First-principles data

[r2SCAN+U+rVV10] Tl2MnCl4 [P21/m]: ⟨V_Bader⟩(Tl) = 31.0 Å³, ⟨V_Bader⟩(Mn) = 13.2 Å³, ⟨V_Bader⟩(Cl) = 31.5 Å³